an isolated pair of neutral In and Bi atoms, lowest electronic state found, relative to the separate atoms
functional: scalar-relativistic CCSD(T)
remark: not checked against measurements; lacks spin-orbit coupling, which matters here
E_int at R = 1.2 Å: 147.1 eV
E_int at R = 1.3 Å: 94.85 eV
E_int at R = 1.4 Å: 61.54 eV
E_int at R = 1.5 Å: 40.07 eV
E_int at R = 1.6 Å: 26.08 eV
E_int at R = 1.8 Å: 10.72 eV

neutral Be atom interacting with a neutral I atom in vacuum, lowest electronic state found, relative to the separated-atom limit
functional: scalar-relativistic ωB97M-V
remark: not checked against measurements
E_int at R = 1 Å: 51.26 eV
E_int at R = 1.1 Å: 34.87 eV
E_int at R = 1.2 Å: 23.27 eV
E_int at R = 1.3 Å: 14.95 eV
E_int at R = 1.4 Å: 9.032 eV
E_int at R = 1.5 Å: 4.895 eV

neutral Li atom interacting with a neutral Sr atom in vacuum, lowest electronic state found, relative to the separated-atom limit
functional: scalar-relativistic Hartree-Fock
remark: not checked against measurements
E_int at R = 2.4 Å: 1.287 eV
E_int at R = 2.6 Å: 0.877 eV
E_int at R = 2.8 Å: 0.570 eV
E_int at R = 3 Å: 0.261 eV

neutral Br atom interacting with a neutral Ba atom in vacuum, lowest electronic state found, relative to the separated-atom limit
functional: scalar-relativistic ωB97M-V
remark: not checked against measurements
E_int at R = 0.3 Å: 11274.0 eV
E_int at R = 0.35 Å: 7679.8 eV
E_int at R = 0.4 Å: 5273.8 eV
E_int at R = 0.45 Å: 3737.4 eV
E_int at R = 0.5 Å: 2746.8 eV
E_int at R = 0.6 Å: 1592.7 eV

neutral H atom interacting with a neutral Mn atom in vacuum, lowest electronic state found, relative to the separated-atom limit
functional: scalar-relativistic MP2
remark: not checked against measurements
E_int at R = 0.6 Å: 35.74 eV
E_int at R = 0.7 Å: 20.75 eV
E_int at R = 0.8 Å: 12.18 eV
E_int at R = 0.9 Å: 7.039 eV
E_int at R = 1 Å: 4.072 eV

neutral Al atom interacting with a neutral Te atom in vacuum, lowest electronic state found, relative to the separated-atom limit
functional: scalar-relativistic MP2
remark: not checked against measurements
E_int at R = 0.2 Å: 11794.1 eV
E_int at R = 0.25 Å: 7279.4 eV
E_int at R = 0.3 Å: 4853.4 eV
E_int at R = 0.35 Å: 3377.0 eV
E_int at R = 0.4 Å: 2384.9 eV
E_int at R = 0.45 Å: 1724.8 eV

neutral Li atom interacting with a neutral Ne atom in vacuum, lowest electronic state found, relative to the separated-atom limit
functional: scalar-relativistic ωB97M-V
remark: not checked against measurements
E_int at R = 0.25 Å: 483.6 eV
E_int at R = 0.3 Å: 326.4 eV
E_int at R = 0.35 Å: 232.9 eV
E_int at R = 0.4 Å: 175.1 eV
E_int at R = 0.45 Å: 137.6 eV
E_int at R = 0.5 Å: 111.2 eV

neutral Na atom interacting with a neutral Lu atom in vacuum, lowest electronic state found, relative to the separated-atom limit
functional: scalar-relativistic r2SCAN
remark: not checked against measurements
E_int at R = 1.2 Å: 41.17 eV
E_int at R = 1.3 Å: 28.26 eV
E_int at R = 1.4 Å: 19.58 eV
E_int at R = 1.5 Å: 13.66 eV
E_int at R = 1.6 Å: 9.544 eV
E_int at R = 1.8 Å: 4.880 eV

an isolated pair of neutral Ga and W atoms, lowest electronic state found, relative to the separate atoms
functional: scalar-relativistic ωB97M-V
remark: not checked against measurements
E_int at R = 0.35 Å: 7993.5 eV
E_int at R = 0.4 Å: 5402.4 eV
E_int at R = 0.45 Å: 3785.8 eV
E_int at R = 0.5 Å: 2721.1 eV
E_int at R = 0.6 Å: 1445.2 eV
E_int at R = 0.7 Å: 787.2 eV

neutral Cr atom interacting with a neutral In atom in vacuum, lowest electronic state found, relative to the separated-atom limit
functional: scalar-relativistic r2SCAN
remark: not checked against measurements
E_int at R = 0.25 Å: 11886.0 eV
E_int at R = 0.3 Å: 7637.2 eV
E_int at R = 0.35 Å: 5140.7 eV
E_int at R = 0.4 Å: 3591.5 eV
E_int at R = 0.45 Å: 2593.3 eV
E_int at R = 0.5 Å: 1921.4 eV

neutral I atom interacting with a neutral Ta atom in vacuum, lowest electronic state found, relative to the separated-atom limit
functional: scalar-relativistic CCSD(T)
remark: not checked against measurements; lacks spin-orbit coupling, which matters here; less sure, as one determinant describes the pair poorly
E_int at R = 2 Å: 2.145 eV
E_int at R = 2.4 Å: -2.591 eV

neutral N atom interacting with a neutral Au atom in vacuum, lowest electronic state found, relative to the separated-atom limit
functional: scalar-relativistic r2SCAN
remark: not checked against measurements
E_int at R = 1.1 Å: 30.30 eV
E_int at R = 1.2 Å: 16.68 eV
E_int at R = 1.3 Å: 8.328 eV
E_int at R = 1.4 Å: 3.311 eV
E_int at R = 1.5 Å: 0.402 eV
E_int at R = 1.6 Å: -1.190 eV